* Cd2ScIn3O8 (R-3m): PBEsol average volume per atom 13.6 Å³ per atom
* CrMn2Ni (Fm-3m), biaxial ε∥ = +2.4%, (001) plane: r²SCAN average volume per atom 14.0 Å³ per atom